Computed values

[r²SCAN+rVV10] amorphous SiO2 with 4.1 OH per nm², reaction O-H* + HfCp(NMe2)3 → O-Hf(C5H5)(NMe2)2* + HNMe2 (HfCp(NMe2)3 = (cyclopentadienyl)tris(dimethylamido)hafnium) at a full inhibitor layer of 1,3-dimethylimidazol-2-ylidene (bound by IMe + H* → C5H9N2*; 0.7 per nm²), 1.45 nm² cell (remark: not checked against measurements; an unconfirmed saddle; one patch of a glass that a learned potential made; the slab has a lower form): transition-state energy (relative to the separated reactants) = -1.06 eV, shift of the transition-state energy by the inhibitor (inhibited less uninhibited surface, each at its best site) = 0.53 eV